Formula & Case & Theory & Remark & Calculated energy gap of the slab prior to the recoil event [eV] \\
\hline
m-HfO$_{2}$($\bar{1}$11) + 0.8 HBr nm⁻² (added to the bare surface) & recoil ejection of OH from the surface, surface-normal impulse toward the vacuum on all of OH, linked to the slab by 2 O–Hf bonds, its O located 1.11 Å below the uppermost atom, 1.31 nm² cell at 0 K & DFT (r2SCAN) & on a coarse k-mesh that may miss the band edges & 4.41 \\